At the r2SCAN meta-GGA level, a neutral Ba vacancy (5-fold site) in Ba4Ag2Ga in R-3m (28-atom cell) shows an average displacement of first-nearest-neighbor atoms away from the defect site of 0.210 Å and a maximum host-atom displacement of 0.249 Å.
At the r2SCAN meta-GGA level, the neutral V_N defect in SnYMg2N in No. 123 (30 atoms/cell) shows an average displacement of first-nearest-neighbor atoms away from the defect site of 0.061 Å and a maximum host-atom displacement of 0.070 Å.
At the r2SCAN meta-GGA level, the neutral V_Ru defect (12-fold site) in Ru7Hf4Ge6 in No. 229 (34 atoms/cell) shows an average displacement of first-nearest-neighbor atoms away from the defect site of -0.030 Å and a maximum host-atom displacement of 0.103 Å.
At the r²SCAN+rVV10 level, the neutral V_S defect (site 5 of 9) in W3Ta2S9Se in No. 160 (45 atoms/cell) shows an average displacement of first-nearest-neighbor atoms away from the defect site of 0.180 Å and a maximum host-atom displacement of 0.492 Å.
According to r2SCAN meta-GGA, a neutral H vacancy (1-fold site) in K3MnH5 in I4/mcm (36-atom cell) (remark: not the ground state) has an average displacement of first-nearest-neighbor atoms away from the defect site of 0.194 Å and a maximum host-atom displacement of 0.410 Å.
According to r2SCAN meta-GGA, the neutral Ga_Sc defect in Ga5RuSc in No. 123 (28 atoms/cell) has an average displacement of first-nearest-neighbor atoms away from the defect site of -0.007 Å and a maximum host-atom displacement of 0.116 Å.
At the r2SCAN meta-GGA level, the neutral S_Ti defect in TiMnInS3 in No. 63 (36 atoms/cell) (remark: not the ground state; doubtful) shows an average displacement of first-nearest-neighbor atoms away from the defect site of 0.088 Å and a maximum host-atom displacement of 0.461 Å.
According to DFT (PBEsol), the neutral Te_Pb defect (next to 5 Se and 1 Te) in CdPb5Se3Te3 in No. 1 (24 atoms/cell) has an average displacement of first-nearest-neighbor atoms away from the defect site of -0.041 Å and a maximum host-atom displacement of 0.508 Å.
At the r2SCAN meta-GGA level, the neutral Hf_Mg defect (13-fold site) in Pt3Hf2Mg2 in No. 160 (28 atoms/cell) shows an average displacement of first-nearest-neighbor atoms away from the defect site of 0.014 Å and a maximum host-atom displacement of 0.079 Å.
According to r2SCAN meta-GGA, the neutral V_La defect in W2ZnLa2Ba2O12 in No. 148 (38 atoms/cell) has an average displacement of first-nearest-neighbor atoms away from the defect site of 0.121 Å and a maximum host-atom displacement of 0.222 Å.
At the r2SCAN meta-GGA level, the neutral v_V defect in VMgO2 in No. 12 (32 atoms/cell) shows an average displacement of first-nearest-neighbor atoms away from the defect site of 0.090 Å and a maximum host-atom displacement of 0.122 Å.
At the r2SCAN meta-GGA level, the neutral V_Ge defect in InCr4GeC2 in No. 187 (32 atoms/cell) shows an average displacement of first-nearest-neighbor atoms away from the defect site of 0.004 Å and a maximum host-atom displacement of 0.087 Å.
At the r2SCAN meta-GGA level, the neutral Mn_Co defect (site 1 of 4) in Co9MnV2 in No. 123 (48 atoms/cell) (remark: doubtful) shows an average displacement of first-nearest-neighbor atoms away from the defect site of 0.046 Å and a maximum host-atom displacement of 0.098 Å.
According to r2SCAN meta-GGA, the neutral V_Nb defect (site 1 of 2) in Nb4Ta2C3N3 in No. 164 (48 atoms/cell) has an average displacement of first-nearest-neighbor atoms away from the defect site of 0.034 Å and a maximum host-atom displacement of 0.149 Å.
At the r2SCAN meta-GGA level, a neutral Pd-on-In antisite in YPd9In2 in P4/mmm (24-atom cell) shows an average displacement of first-nearest-neighbor atoms away from the defect site of -0.012 Å and a maximum host-atom displacement of 0.023 Å.
At the r2SCAN meta-GGA level, the neutral Au_Sn defect (site 1 of 3) in Sn4Au3Ba2As in No. 115 (30 atoms/cell) shows an average displacement of first-nearest-neighbor atoms away from the defect site of 0.049 Å and a maximum host-atom displacement of 0.061 Å.
According to r2SCAN meta-GGA, the neutral V_Sb defect (site 5 of 5) in Al2Ga4AsSb5 in No. 1 (36 atoms/cell) has an average displacement of first-nearest-neighbor atoms away from the defect site of -0.278 Å and a maximum host-atom displacement of 0.668 Å.
According to r2SCAN meta-GGA, the neutral Cu_Rh defect in Cu7Rh in No. 225 (32 atoms/cell) has an average displacement of first-nearest-neighbor atoms away from the defect site of -0.023 Å and a maximum host-atom displacement of 0.023 Å.
According to r2SCAN meta-GGA, a neutral Ga vacancy (site 1 of 3) in InGa5P6 in P2 (24-atom cell) has an average displacement of first-nearest-neighbor atoms away from the defect site of -0.061 Å and a maximum host-atom displacement of 0.109 Å.
According to r2SCAN meta-GGA, the neutral Ni_Se defect in Bi2Ni3Se2 in No. 199 (28 atoms/cell) has an average displacement of first-nearest-neighbor atoms away from the defect site of -0.218 Å and a maximum host-atom displacement of 0.350 Å.
According to r²SCAN+D3(BJ), the neutral S_Mo defect in MoW3S8 in No. 187 (48 atoms/cell) has an average displacement of first-nearest-neighbor atoms away from the defect site of 0.025 Å and a maximum host-atom displacement of 0.057 Å.
At the r2SCAN meta-GGA level, the neutral V_Os defect in OsRuSe4 in No. 10 (24 atoms/cell) shows an average displacement of first-nearest-neighbor atoms away from the defect site of 0.036 Å and a maximum host-atom displacement of 0.089 Å.
According to r2SCAN meta-GGA, a neutral Se-on-S antisite in Pb2SSe in P4/nmm (32-atom cell) has an average displacement of first-nearest-neighbor atoms away from the defect site of 0.047 Å and a maximum host-atom displacement of 0.068 Å.
At the r2SCAN meta-GGA level, the neutral V_Ti defect in Nb2AlTiC4 in No. 2 (32 atoms/cell) shows an average displacement of first-nearest-neighbor atoms away from the defect site of 0.083 Å and a maximum host-atom displacement of 0.156 Å.
According to r2SCAN meta-GGA, a neutral Al vacancy (site 2 of 2) in Al2B4N5As in Cm (24-atom cell) has an average displacement of first-nearest-neighbor atoms away from the defect site of 0.150 Å and a maximum host-atom displacement of 0.212 Å.
At the r2SCAN meta-GGA level, the neutral V_Ta defect in Ta2Ti3Ge3 in No. 193 (32 atoms/cell) shows an average displacement of first-nearest-neighbor atoms away from the defect site of -0.074 Å and a maximum host-atom displacement of 0.088 Å.
At the r²SCAN+D3(BJ) level, the neutral V_Ge defect (next to 3 As and 1 Ge) in Ge3As2P in No. 12 (36 atoms/cell) (remark: doubtful: the cell, or its vacuum, may be too small for this result) shows an average displacement of first-nearest-neighbor atoms away from the defect site of -0.144 Å and a maximum host-atom displacement of 0.625 Å.
At the r2SCAN meta-GGA level, the neutral Zn_Te defect in Zn3Hg2Se4Te in No. 160 (40 atoms/cell) shows an average displacement of first-nearest-neighbor atoms away from the defect site of -0.040 Å and a maximum host-atom displacement of 0.075 Å.
At the r2SCAN meta-GGA level, the neutral Sc_Ge defect in In3FeSc3Ge2 in No. 157 (27 atoms/cell) shows an average displacement of first-nearest-neighbor atoms away from the defect site of 0.084 Å and a maximum host-atom displacement of 0.362 Å.
At the r2SCAN meta-GGA level, a neutral Pd vacancy (site 2 of 5) in Sc3Pd12Sb in P4/mmm (32-atom cell) shows an average displacement of first-nearest-neighbor atoms away from the defect site of -0.046 Å and a maximum host-atom displacement of 0.082 Å.
According to r2SCAN meta-GGA, the neutral V_Ga defect in Al5GaN6 in No. 38 (48 atoms/cell) has an average displacement of first-nearest-neighbor atoms away from the defect site of 0.060 Å and a maximum host-atom displacement of 0.338 Å.
According to r2SCAN meta-GGA, the neutral Al_Ge defect (site 5 of 5) in AlZr4Ge7 in No. 5 (48 atoms/cell) has an average displacement of first-nearest-neighbor atoms away from the defect site of -0.010 Å and a maximum host-atom displacement of 0.138 Å.